{"formula": "4H-SiC", "case": "Si-site Mg complexed with C-site N, 4H polytype, charge +1, spin 1, on the hexagonal site of C and the quasi-cubic site of Si, about Cs symmetry, nucleus: N with 3 Si at 1.83 Å and 1 Mg at 2.04 Å, part of the defect, 3.48 Å from the atom with the most spin", "xc": "PBEsol on HSE06 geometries", "¹⁴N isotropic hyperfine coupling constant [MHz]": -0.03, "¹⁴N anisotropic hyperfine constant b (A∥ = a + 2b) [MHz]": -0.15, "¹⁴N nuclear quadrupole coupling constant [MHz]": -2.13, "spin density integrated over the atom's Voronoi cell [electrons]": 0.009}
{"formula": "Si-N bond breaking by H2F3⁻(aq) in SiCN modeled as a Si(CH3)(OH)2-NHSiH3 cluster", "case": "3 further explicit waters, etchant at 1 mol/L, associative path", "xc": "PBE0-D3(BJ)/SMD//B3LYP-D4", "remark": "this method missed its lab check; in ωB97M-V/SMD it lies below a neighboring minimum, so is no barrier from that side", "Gibbs energy at 25 °C of the second transition state, where the silicon–nitrogen bond breaks, referenced to infinitely separated reactants [kJ/mol]": 10.6}